Calculated properties

Q: What does py-sc-fermi, on r2SCAN's energies with HSE06's band edges give for CdSc2O4 in Fd-3m (put: acceptor, on: cation, density: 19, kelvin: 700, level: hse06-edges) (remark: or more)?
A: The Fermi level relative to the VBM at 700 K is 1.82 eV.